HSEsol run on Rb2Se2 (P-62m) finished: total magnetic moment per atom = 0.0 μ_B/atom
DFT-r2SCAN run on Hf4N5 (I4/m) finished: total magnetic moment per atom = 0.0 μ_B/atom